Formula & System & Functional & Remark & ΔETS relative to the clean surface (gas-phase reference for both) [eV] \\
\hline
elementary step N₂O* → NO* + N* on the Ru(0001) surface precovered by 3.1 Me-amd nm⁻² & 1.59 nm² cell, Me-amd: N,N'-dimethylacetamidinate & RPBE//rev-vdW-DF2 & the clean surface's cell may differ in width; the top lies below the separated reactants or products & 0.55 \\
transfer of one hydrogen atom from HCOOH* to the surface, leaving HCOO*, on Ir(111) initially covered with 1.9 EtCp groups/nm² & supercell area of 1.61 nm² & r²SCAN+rVV10//rev-vdW-DF2 & the same calculation in rev-vdW-DF2 missed its lab check on clean surfaces' barriers; it binds differently on the clean surface; the clean surface's cell may differ in width & -0.09 \\